Ag<sub>2</sub>PS<sub>6</sub>Sb (Cm) by PET-MAD-S 1.6 (machine-learned potential) (remark: doubtful: the cell and its end members may not have kept one structure) → energy of mixing from AgPS3 and AgSbS3 in the C2/m structure 8.549 meV/atom